IrRh2Al8 (space group P1), neutral Rh-on-Al antisite (site 8 of 8), 33-atom cell | HSE06 | density of states within about 0.4 eV of the Fermi level 0.277 states/eV per atom
MnAl (space group Pm-3m), Fe substituting for Mn, 1 in 16 | HSE12s | density of states within about 0.4 eV of the Fermi level 0.309 states/eV per atom | spin polarisation near the Fermi level -33.40 % | net spin moment of the cell 59.83 μB | largest spin moment on one atom 4.213 μB
YMgZn11 (space group P1), far pair | r2SCAN+rVV10 | density of states within about 0.4 eV of the Fermi level 0.219 states/eV per atom | interaction energy of the pair (negative for attraction) -0.031 eV
TaMoS3Se (space group P-3m1), neutral S vacancy (site 1 of 3), 36-atom cell | rev-vdW-DF2 | density of states within about 0.4 eV of the Fermi level 0.435 states/eV per atom
L1₂-ordered AgPt$_3$ | r2SCAN+D3(BJ)-ATM | density of states within about 0.4 eV of the Fermi level 0.822 states/eV per atom
Ta2MoMn (space group P4/mmm) | r2SCAN | density of states within about 0.4 eV of the Fermi level 0.594 states/eV per atom
MgSr$_3$P (space group Pm$\bar{3}$m), antimony on the phosphorus site, 1 in every 8 substituted | r2SCAN | density of states within about 0.4 eV of the Fermi level 0.816 states/eV per atom
Ga$_2$TiZr$_2$ (space group C2/m), hafnium on the titanium site, 1 in every 7 substituted | r2SCAN+SOC | density of states within about 0.4 eV of the Fermi level 0.856 states/eV per atom
LaYBiTe (space group R3m), Se substituting for Te, 1 in 7 | rMS-RPBEl | density of states within about 0.4 eV of the Fermi level 0.454 states/eV per atom
ZnV$_4$GeC$_2$ (space group P$\bar{6}$m2) | HSE06 | density of states within about 0.4 eV of the Fermi level 0.431 states/eV per atom
MoWTa$_2$S$_8$ (space group Imm2), bromine on the sulfur site (site 4 of 4), 1 in every 16 substituted | rVV10 | density of states within about 0.4 eV of the Fermi level 0.445 states/eV per atom
Ta2Si (space group I4/mcm), Sn substituting for Si, 1 in 8 | optB88-vdW | density of states within about 0.4 eV of the Fermi level 0.621 states/eV per atom